At the HSE06 level, Li2NiSnO4 (P2/m) shows a max. atomic moment of 1.70 Bohr magnetons, a magnetic polarization J of 0.00 T and an energy change from FM to the most stable non-FM ordering of -3 meV per magnetic atom.
At the HSE06+D3 level, Cd2GeS4 (I-42m) shows a formation enthalpy of -0.60 eV atom⁻¹.